DFT results

Calculations on Ga_In at the In core of the 30° Shockley partial dislocation in indium phosphide (InP) [F-43m] (Burgers vector 1/6⟨112⟩, line along ⟨110⟩, glide plane (111), core structure: glide set, with its core atoms paired along the line, one defect per 16.7 Å of line) with r2SCAN (remark: this method missed its lab check in Si) yield a defect–dislocation binding energy for q = 0, positive for attraction of 0.14 eV.